Computed values

[LDA] potassium sodium niobium sulfide (K₂NaNb₃S₉) (P3m1) (remark: doubtful: it includes the strain energy of another functional's geometry): E_mix (ref. KNbS₃ and NaNbS₃, both R3m) = 0.078 meV/atom